Simulation summary

non-crystalline SiCN hydrogenated to 39 at.% H (cell formula Si₃₆N₂₂C₂₈H₅₄), reaction Si-C + NH3 → Si-NH2 + H-C of one molecule with one Si-C bond, at one 1.96 Å bond picked for a low transition state, with the attacked Si bonded to 1 N and 3 C, and the leaving C to 1 H and 3 Si at angles of 102°, 111° and 121° to the bond, at the transition state by r2SCAN+rVV10 (remark: the glass is a bond-switching model) -> net atomic charge on the attacked Si (Bader) 2.88 e, Bader charge of the leaving carbon -1.94 e, AIM charge on the nitrogen atom from the reactant molecule -1.48 e, Bader charge q(H) of the transferred atom 0.51 e